Calculated properties

hybrid DFT (HSE06) gives Au2In2PbSb in R3m an electronic DOS in a window of about ±0.2 eV centered on the Fermi energy of 0.302 states/eV per atom. hybrid DFT (HSE06) gives fcc Rh an electronic DOS in a window of about ±0.2 eV centered on the Fermi energy of 0.847 states/eV per atom and a mean magnitude of the group velocity on the Fermi surface of 8.701 10⁵ m/s. DFT (PBEsol) predicts that Cu2CdSnTe3S in Cm has an aggregate shear-wave velocity V_S of 1.868 km s⁻¹ and a Debye temperature from elastic constants of 208.0 K. hybrid DFT (HSE06) predicts that S1 Sc2 Se1 in R3m has a volume per atom of 19 Å3/atom. RS-DDH gives Hg2 Mg1 Te4 Zn1 in P3m1 (+3.38% shear strain between [11-20] and [0001]) a calculated energy gap of 0.7 eV. DSH gives B3 N2 P1 in I-4m2 (at 6 GPa) a calculated E_g (direct) of 2.679 eV. MACE-MPA-0 (machine-learned potential) predicts that Al1 Cu1 Pt2 in Pmmm (remark: without LO-TO splitting) has a highest-frequency Γ mode without LO–TO splitting of 257 cm^-1. hybrid DFT (HSE06) predicts that Ag1 Al2 Ru2 Ti1 in Cmmm has a ΔE_f of -0.6 eV/atom. rev-vdW-DF2 predicts that Be2 Se5 Zn3 in R3m has a volume per atom of 21 Å3/atom. hybrid DFT (HSE06) predicts that Cd1 Se1 Sn1 Te3 Tl2 in Cm has a calculated energy gap of 0.0 eV. MGGAC gives pyrite-type MgSe2 in Pa-3 a calculated energy gap of 2.7 eV. r²SCAN+D4 predicts that Ag3 S2 Sb1 Se2 in C2 (remark: doubtful: it includes the strain energy of another functional's geometry) has a ΔE_f of -0.2 eV/atom.